1. AlBP2 (space group P-4m2): PBEsol (remark: doubtful: the cell and its end members may not have kept one structure) mixing enthalpy with respect to F-43m AlP and F-43m BP 258.3 meV atom⁻¹